Within r2SCAN meta-GGA, monoclinic AuAg2Na3F6 (space group C2/m) is found to have a V/N of 14.9 Å3/atom.